formula, symmetry, theory, resistivity–mean free path product along the worst axis [×10⁻¹⁶ Ω m²]
Ti5Zn2Ga5, C2/m, r²SCAN, 41.0